| Compound | Symmetry | Functional | Result |
|---|---|---|---|
| Mg₆CoVO₈ | P4/mmm | r2SCAN+U | band-gap shift per unit pressure -8.2 meV/GPa; calculated change in band gap per unit volumetric strain 1.41 eV; logarithmic volume derivative of the magnetic moment 0.15; hydrostatic bulk modulus 172 GPa |
| MnFe3O5 | Cmcm | r2SCAN+U | band-gap shift per unit pressure -8.1 meV/GPa; calculated change in band gap per unit volumetric strain 1.48 eV; calculated V(∂Eg^dir/∂V) 1.47 eV; logarithmic volume derivative of the magnetic moment 0.10; hydrostatic bulk modulus 182 GPa |
| C₃H₄CuN₃S | P2₁/c | r2SCAN+rVV10 | band-gap shift per unit pressure -9.4 meV/GPa; calculated change in band gap per unit volumetric strain 0.22 eV; calculated V(∂Eg^dir/∂V) 0.30 eV; hydrostatic bulk modulus 23.5 GPa |
| MgCoMnO4 | P2/m | r2SCAN+U | band-gap shift per unit pressure -6.0 meV/GPa; calculated change in band gap per unit volumetric strain 0.82 eV; calculated V(∂Eg^dir/∂V) 0.80 eV; logarithmic volume derivative of the magnetic moment 0.22; hydrostatic bulk modulus 138 GPa |
| Cr₂SnTeO₈ | Cmmm | r2SCAN+U | band-gap shift per unit pressure 15.7 meV/GPa; calculated change in band gap per unit volumetric strain -3.32 eV; calculated V(∂Eg^dir/∂V) -3.30 eV; logarithmic volume derivative of the magnetic moment 0.15; hydrostatic bulk modulus 212 GPa |
| PtTeSe4 | C2/m | r2SCAN+rVV10 | band-gap shift per unit pressure -83.8 meV/GPa; calculated change in band gap per unit volumetric strain 2.56 eV; calculated V(∂Eg^dir/∂V) 2.88 eV; hydrostatic bulk modulus 30.6 GPa |
| C₃H₆N₂O₄ | P2₁/c | r2SCAN+rVV10 | band-gap shift per unit pressure -80.2 meV/GPa; calculated change in band gap per unit volumetric strain 1.15 eV; calculated V(∂Eg^dir/∂V) 1.10 eV; hydrostatic bulk modulus 14.3 GPa |
| ordered Ba₀.₈Sr₀.₂HfO₃ | R3̄m | r²SCAN | band-gap shift per unit pressure 13.0 meV/GPa; calculated change in band gap per unit volumetric strain -2.23 eV; hydrostatic bulk modulus 172 GPa |